Calculated properties

atomic F adsorbed on Si(111), with one CH3 on each top Si atom, coverage 0.87 per nm² | r²SCAN+rVV10 (remark: a bond of the surface opens) | deformation energy of the surface: 2.20 eV | interaction energy of the deformed adsorbate and surface: -5.16 eV | nonlocal dispersion term of the adsorption energy: -0.10 eV | zero-point energy change on adsorption: 0.07 eV | highest harmonic wavenumber of the adsorbate: 692 cm-1
CF4 adsorbed on an amorphous Al2O3 surface carrying 7.2 F per nm², adsorbed without dissociation, 0.90/nm² | r²SCAN+rVV10 (remark: one small patch, and a learned potential made the glass; the surface is metastable, as it has a lower form) | deformation energy of the surface: 0.05 eV | deformation energy of the adsorbate: 0.06 eV | interaction energy of the deformed adsorbate and surface: -0.53 eV | nonlocal dispersion term of the adsorption energy: -0.19 eV | zero-point energy change on adsorption: 0.02 eV | highest harmonic wavenumber of the adsorbate: 1310 cm-1